| Compound | Space group | Case | Functional | Result |
|---|---|---|---|---|
| AlInGa2As4 | P-4m2 | 1 + 1 superlattice | MACE-MPA-0 (machine-learned potential) | volume per atom 25.0 Å³ per atom |
| Ti$_{4}$CN | I$\bar{4}$m2, no. 119 | - | GGA-PBEsol | calculated bandgap 0.00 eV |